First-principles data

Compound & Space group & Case & Method & Remark & Result \\
\hline
gaseous W(N(CH3)2)(SiH3O)F4 & - & - & ωB97X-V & - & dipole moment 5.37 D \\
V_O + F near the interface of m-HfO$_2$(001) on amorphous SiO$_2$ & - & 0.5 Å from interface 2 in m-HfO$_2$ & r²SCAN & one site in one model; includes a wider rearrangement of the stack; not checked against measurements & binding energy (positive if bound) relative to interstitial F 4.7 Å into the amorphous SiO2 (Fermi level at the VBM of monoclinic HfO2) 3.66 eV; binding energy (positive if bound) relative to interstitial F 4.7 Å into the amorphous SiO2 (Fermi level at mid-gap of monoclinic HfO2) 3.66 eV; binding energy (positive if bound) relative to interstitial F 4.7 Å into the amorphous SiO2 (Fermi level at the CBM of monoclinic HfO2) 2.36 eV \\
amorphous In-Ga oxide (In:Ga = 1:5) & - & O atom (bonded to 1 In and 2 Ga; 3.62 Å from the defect) at interstitial H (charge -1; as H on metal; nearest metals In at 1.8 Å, In at 2.0 Å, Ga at 2.8 Å, Ga at 2.8 Å and In at 3.2 Å) & HSE06 on r2SCAN geometries & such values missed their lab check; a learned potential made the glass; usually not the lowest form at this charge; includes a lasting rearrangement of the glass & quadrupole coupling C_Q of ¹⁷O 5.46 MHz \\
reaction Ir(cyclo[CH$_2$CH$_2$CHCHCH$_2$CHCHCH])(EtCp)* → Ir(EtCp)* + cyclo[CH$_2$CH$_2$CHCHCH$_2$CHCHCH]* on Ir(100) & - & - & RPBE//rev-vdW-DF2 & this method puts whole depositions too far uphill; an adsorbate's ring lies on the surface, and has nearly left its metal & reaction energy (each species adsorbed separately) -1.78 eV \\
amorphous ternary oxide containing indium and zinc in a mole ratio of 5 to 1 & - & Zn atom (bonded to 4 O; 3.67 Å from the defect) at an O vacancy holding one H (charge -1; as H on metal; the missing O was bonded to 4 In; nearest metals In at 1.7 Å, In at 2.4 Å, In at 2.4 Å, In at 2.8 Å and Zn at 3.4 Å) & LAK on r2SCAN geometries & such values missed their lab check; a learned potential made the glass; metals trap two of the electrons, and in HSE06 such forms are almost never as stable as charge +1 & quadrupole coupling C_Q of ⁶⁷Zn -24.6 MHz \\
bare (111)-oriented copper surface & - & Co atom (bonded to 4 C, and to 3 Cu of the surface; one of 2 alike) of intact adsorbed dicobalt hexacarbonyl tert-butylacetylene, at a coverage of 0.67/nm² & RPBE ΔSCF on r2SCAN+rVV10 geometries & its lab check passed, but had no case like this; partly dissociated, with a bond stretched by over 18%; its calibration, in a metal, may not carry over; less sure for a transition metal in a compound & core-level Co 2p3/2 binding energy (from the Fermi level, calibrated to one measured line) 779.42 eV \\
TiAl & P4/mmm & free-standing 1.27 nm diameter [001] nanowire, indices of the four-atom cell, 32 atoms per repeat, as Al16Ti16 & r²SCAN & magnetic here, unlike the bulk, perhaps spuriously & largest atomic magnetic moment 1.31 μB; lowest atomic magnetic moment (negative if opposed to the largest) -0.83 μB; net sum of the atomic magnetic moments (per 32-atom cell) 8.12 μB \\
Al(CH$_3$)$_3$ adsorbed on θ-CuAl$_2$(101) (Al/Cu-terminated) & - & - & optB88-vdW//rev-vdW-DF2 & the same calculation in rev-vdW-DF2 missed its lab check; some starts fell apart, so it may be short-lived & adsorption energy (negative if bound) -0.90 eV; formation energy (against Al(s), CH4(g) and H2(g)) 0.92 eV \\
wurtzite aluminum nitride & - & defect pair of aluminum-site beryllium and a vacant aluminum site, charge -1, spin 3/2, about Cs symmetry, nucleus: N with 3 Al at 1.85 to 1.86 Å, 3.47 Å from the atom with the most spin, mean of 2 alike & PBEsol on HSE06 geometries & a state with opposed spins is lower; the ground state is unsure & isotropic ¹⁴N hyperfine coupling a 7.45 MHz; axial ¹⁴N hyperfine coupling b (A∥ = a + 2b) 7.67 MHz; quadrupole coupling eQVzz/h of ¹⁴N 3.22 MHz; net spin on the atom (in its Voronoi cell) 0.520 electrons \\
the reactant complex of the gas-phase ligand exchange ScCp2Cl + Si2H6 → ScHCp2 + SiH3SiH2Cl & - & singlet & PW6B95-D3(BJ)//ωB97X-D3(BJ) & not checked against measurements & enthalpy at 298 K relative to the separated reactants -37.7 kJ/mol \\
adsorbate-free (111) surface of CoSi$_2$ with Si/Co/Si as its top three atomic layers & - & C atom (bonded to 3 H and N; C-N 1.44 Å) of intact adsorbed Al(NMe2)3, at a coverage of 0.91/nm² & r2SCAN ΔSCF on r2SCAN+rVV10 geometries & not checked against measurements & initial-state part of the C 1s shift (relative to C bonded to 3 H and N in gaseous Al(NMe2)3, after adding the adsorbate-free surface's work function) 1.03 eV \\
the reactant complex of the gas-phase oxidative addition Pt(acac)2 + N2H4 → Pt(acac)2(NH2)2 & - & singlet; acac: acetylacetonate & ωB97X-D3(BJ) & - & N-N distance (bond that the reaction breaks) 1.44 Å; N-N Mayer bond order (bond that the reaction breaks) 1.07; Pt-N distance (shorter bond that the reaction forms) 2.02 Å; Pt-N Mayer bond order (shorter bond that the reaction forms) 0.74; Pt-N distance (longer bond that the reaction forms) 2.99 Å; Pt-N Mayer bond order (longer bond that the reaction forms) 0.05 \\
monoclinic zirconia & P2$_1$/c & defect pair of zirconium-site magnesium and a hydrogen interstitial defect, charge 0, spin 1/2, about C1 symmetry, nucleus: Mg with 6 O at 2.05 to 2.35 Å and 1 H at 2.12 Å, part of the defect, 2.56 Å from the atom with the most spin & HSE & this charge is never the stable one; the isotropic part lacks core polarization & isotropic ²⁵Mg hyperfine coupling a 1.97 MHz; axial ²⁵Mg hyperfine coupling b (A∥ = a + 2b) -0.25 MHz \\
initially bare diamond(100), with symmetric dimers (2×1), after adsorbing 11.9 HF per nm² & - & removal of one surface atom as CF2(g), 1.01 nm² supercell & rev-vdW-DF2//r2SCAN+rVV10 & not checked against measurements; an upper bound; r2SCAN+rVV10's magnetism here may be an artefact & removal energy (at the easiest site found, with any ligands taken from the surface) 8.28 eV \\
amorphous In-Zn oxide (In:Zn = 2:1) & - & O atom (neighbours Zn at 2.06 Å (which has 4 O), In at 2.12 Å (5 O), In at 2.17 Å (6 O), In at 2.37 Å (6 O)), defect-free, quenched sample 6, 1 eV broadening, energy scale calibrated to ZnO's measured peak & r2SCAN with a full core hole & such values missed their lab check; a learned potential made the glass & onset of the O K-edge absorption (where the cross-section reaches 0.25 Mb) 531.50 eV; centroid of the O K-edge absorption (over 528 to 548 eV) 538.20 eV; peak energy of the O K-edge absorption (1st of 4 peaks) 533.3 eV; peak energy of the O K-edge absorption (2nd of 4 peaks) 536.9 eV; peak energy of the O K-edge absorption (3rd of 4 peaks) 541.8 eV; peak energy of the O K-edge absorption (4th of 4 peaks) 545.5 eV \\
orthorhombic hafnium disilicide (HfSi$_2$) & Cmcm & freestanding 0.47 nm (110) film, 8 atomic layers, symmetric Si termination, as-cut d$_{12}$ = 0.38 Å to the subsurface Si layer, T = 300 K, I ∥ [001] & PBEsol + non-self-consistent spin-orbit coupling on rescaled r2SCAN geometries & not checked against measurements & ballistic conductance per width 4.45 G₀/nm; ballistic conductance per cross-sectional area 0.733 ×10¹⁵ S/m²; ratio to the bulk's ballistic conductance per area 1.76; ratio to the bulk's conductivity (at the same constant relaxation time) 1.35 \\